First-principles data

Fe₂Si (P4/mmm, no. 123) was studied in vdW-DF2, where its magnetization M equals 0.76 Bohr magnetons per atom.
Within v2-sregTM, HfZrVTe₆ (Cm, no. 8) is found to have a magnetization M of 0.18 Bohr magnetons per atom.
a (010)-oriented LaYCo₂ surface (Amm2, no. 38) (slab thickness = 4.0 Å) was studied in WC, where its magnetization M equals 0.32 Bohr magnetons per atom.
Within HSE06 hybrid DFT, a (001)-oriented GdPd₂Si surface (Pnma, no. 62) (slab thickness = 8.3 Å) is found to have a magnetization M of 1.81 Bohr magnetons per atom.
The (110) surface of MgMnAu2 (P4/mmm) (9.1 Å film) was studied in r2SCAN meta-GGA, where its magnetization M equals 1.13 Bohr magnetons per atom.
a (101̄0)-oriented ZnRhF₆ surface (R3̄, no. 148) (slab thickness = 5.8 Å) was studied in r2SCAN meta-GGA, where its magnetization M equals 0.12 Bohr magnetons per atom.
a (112̄0)-oriented CaMn₂Sb₂ surface (P3̄m1, no. 164) (slab thickness = 8.3 Å) was studied in DFT-LDA (remark: not the ground state), where its magnetization M equals 1.39 Bohr magnetons per atom.
a (100)-oriented ScCoH₃ surface (Cmcm, no. 63) (slab thickness = 3.4 Å) was studied in PBEsol+SOC, where its magnetization M equals 0.20 Bohr magnetons per atom.
a (001)-oriented GdLuO₃ surface (Pnma, no. 62) (slab thickness = 5.6 Å) was studied in DFT (PBEsol), where its magnetization M equals 1.40 Bohr magnetons per atom.
Within HSE06 hybrid DFT, Co₄Ni (I4/m, no. 87) (remark: doubtful: the cell isn't fully relaxed) is found to have a magnetization M of 1.73 Bohr magnetons per atom.
a (010)-oriented MnFe₅Al₆ surface (Cmmm, no. 65) (slab thickness = 18.2 Å) was studied in r2SCAN meta-GGA (remark: doubtful: the cells may be in different spin or electronic states, so their differences needn't come from the stated change), where its magnetization M equals 0.81 Bohr magnetons per atom.
Within DFT-LDA, Ba₂CuSi₂O₇ (P4̄2₁m, no. 113) is found to have a magnetization M of 0.01 Bohr magnetons per atom.